DFT results

wurtzite CdSe, ε_[1-100] = +2%, uniaxial; GW (G0W0 from PBEsol); calculated VBM–CBM gap: 1.17 eV [expt.: unstrained CdSe (P63mc): band gap = 1.8 eV (0 K)]
Nb2InC MAX phase in P63/mmc; PBEsol+DMFT; calculated VBM–CBM gap: 0.00 eV [expt.: band gap = 0 eV (a metal, no gap)]
MgLa<sub>2</sub>TiO<sub>6</sub> in R-3; B3LYP; calculated VBM–CBM gap: 5.19 eV
SrScSb in P4/nmm; HSEsol; calculated VBM–CBM gap: 0.00 eV